First-principles data

orthorhombic BiIn<sub>2</sub>Na [Pmma, No. 51] was studied in r2SCAN+rVV10, where its shear modulus equals 8.4 GPa and its Young's modulus equals 23.5 GPa.
triclinic Bi<sub>7</sub>CoO<sub>18</sub>B<sub>4</sub> [P1, No. 1] was studied in r2SCAN+rVV10, where its shear modulus equals 16 GPa and its Young's modulus equals 43 GPa.
Within r2SCAN, V2Mo3N6 [P63/mcm] is found to have a shear modulus of 182 GPa and a Young's modulus of 447 GPa.
tetragonal GeV<sub>2</sub>O<sub>6</sub> [P4<sub>2</sub>/mnm, No. 136] was studied in r2SCAN+U, where its shear modulus equals 141 GPa and its Young's modulus equals 358 GPa.
cubic Cu<sub>7</sub>Co [Fm-3m, No. 225] was studied in r2SCAN, where its shear modulus equals 62 GPa and its Young's modulus equals 166 GPa.
Within r2SCAN, monoclinic CdTeS<sub>3</sub> [P2<sub>1</sub>/c, No. 14] is found to have a shear modulus of 13 GPa and a Young's modulus of 31 GPa.
tetragonal Zn<sub>2</sub>HgMgTe<sub>4</sub> [I-42m, No. 121] was studied in r2SCAN+rVV10, where its shear modulus equals 18 GPa and its Young's modulus equals 47 GPa.
trigonal Sb<sub>2</sub>Se<sub>2</sub>S [P-3m1, No. 164] was studied in r2SCAN+rVV10, where its shear modulus equals 18 GPa and its Young's modulus equals 47 GPa.
Within r2SCAN, orthorhombic Mn<sub>2</sub>Na<sub>2</sub>GeO<sub>5</sub> [Pnma, No. 62] is found to have a shear modulus of 20 GPa and a Young's modulus of 54 GPa.
Within r2SCAN, orthorhombic Fe<sub>2</sub>CrY<sub>2</sub>CaC<sub>6</sub> [Amm2, No. 38] is found to have a shear modulus of 84 GPa and a Young's modulus of 206 GPa.
Within r2SCAN, orthorhombic ZrCuYS<sub>4</sub> [Imma, No. 74] is found to have a shear modulus of 35 GPa and a Young's modulus of 91 GPa.
HfRuPo [F-43m] was studied in r2SCAN, where its shear modulus equals 50 GPa and its Young's modulus equals 134 GPa.
Within r2SCAN, Ti3OsIr [P4/mmm] is found to have a shear modulus of 121 GPa and a Young's modulus of 307 GPa.
In experiments on MgAl2O4 (Fd-3m), the shear modulus is 108.2 GPa (300 K) and the Young's modulus is 238 GPa (ceramic). Within r2SCAN, MgAl2O4 [I-42m] is found to have a shear modulus of 47 GPa and a Young's modulus of 124 GPa.
hexagonal V<sub>2</sub>Ti<sub>3</sub>N<sub>5</sub> [P6<sub>3</sub>/mmc, No. 194] was studied in r2SCAN, where its shear modulus equals 197 GPa and its Young's modulus equals 480 GPa.
Within r2SCAN, L10 GaMn [P4/mmm, No. 123] is found to have a shear modulus of 67 GPa and a Young's modulus of 165 GPa.